## L12 Pd3Au, biaxial ε_∥ = -1%, (110) plane
GGA-PBEsol results
mean density of states in a window of roughly ±0.2 eV centred on E_F: 1.266 states/eV per atom
ΔE vs. the undeformed cell: 2.644 meV atom⁻¹
average of the two in-plane principal stresses (tension taken as positive): -2.649 GPa

## C40 NbSi2 (P6422)
GGA-PBEsol results
formation energy per atom: -0.66 eV per atom
measured: formation enthalpy -138.1 kJ/mol (hexagonal, 298 K)

## Sr3Zr3Co2Ni2 (Cm), +1% biaxial strain in the (100) plane
GGA-PBEsol results
length of lattice vector a: 14.25 angstrom
lattice parameter b: 3.638 angstrom
c-axis lattice parameter: 10.02 angstrom
density ρ: 5.538 g/cm3
average nearest-neighbor distance: 2.580 angstrom
minimum first-shell distance around Sr: 2.931 angstrom

## TlGaTe2, 2D form, uniaxial ΔL/L_0 = -0.75% along the in-plane direction orthogonal to a shortest lattice vector
HSE06@PBE results
calculated E_gap: 1.17 eV

## MoSe2, sheet, +2.4% uniaxial strain in its plane, at right angles to a shortest lattice vector
DFT-LDA results
ΔE vs. the undeformed cell: 6.100 meV atom⁻¹
uniaxial stress (tension positive): 2.602 N/m

## Ba3WS6 (Fm-3m)
DFT-LDA results
calculated E_gap: 0.00 eV

## Au3In2Sn (C2/m)
PBE+D3 results
calculated E_gap: 0.00 eV

## HfZrO4 (Pmmn), uniaxial strain ∥ [010]: +3%
HSE06@PBE results
calculated lowest direct band-gap energy E_dir: 6.086 eV

## Pb3SnTi2O9 (P4/mmm)
GGA-PBE results
remark: doubtful: it includes the strain energy of another functional's geometry
formation energy per atom: -1.86 eV per atom

## ScGaN2 (P3m1)
vdW-DF2 results
formation energy per atom: -1.25 eV per atom

## TaMoN2 (P3m1), uniaxial strain ∥ [0001]: +1%
PET-OMAD-S (machine-learned potential) results
average volume per atom: 10.3 A^3/atom

## NiRu2Co (P-6m2)
DFT-LDA results
remark: doubtful: it includes the strain energy of another functional's geometry
formation energy per atom: 0.13 eV per atom